Simulation summary

## tetragonal Al2BeGeN4 (space group I-42m, No. 121)
a fit to the RPA's screening (on r2SCAN's bands) results
inverse range of the screening: 1.43 Å⁻¹

## tetragonal SeO2 (space group P4_2/mbc, No. 135)
a fit to the RPA's screening (on r2SCAN's bands) results
inverse range of the screening: 1.32 Å⁻¹

## monoclinic Bi3NaS5 (space group C2/c, No. 15)
a fit to the RPA's screening (on r2SCAN's bands) results
inverse range of the screening: 1.17 Å⁻¹

## ZnGa2ZrN4 (space group P3m1)
a fit to the RPA's screening (on r2SCAN's bands) results
inverse range of the screening: 1.42 Å⁻¹

## chalcopyrite MgSiN2 (space group I-42d)
a fit to the RPA's screening (on r2SCAN's bands) results
inverse range of the screening: 1.40 Å⁻¹

## orthorhombic GeOsSe (space group Pmn2_1, No. 31)
a fit to the RPA's screening (on r2SCAN's bands) results
inverse range of the screening: 1.41 Å⁻¹

## rhombohedral Cs3SbF6 (space group R3, No. 146)
a fit to the RPA's screening (on r2SCAN's bands) results
inverse range of the screening: 1.30 Å⁻¹

## monoclinic Cs4Te2Se3S (space group Pm, No. 6)
a fit to the RPA's screening (on r2SCAN's bands) results
inverse range of the screening: 1.15 Å⁻¹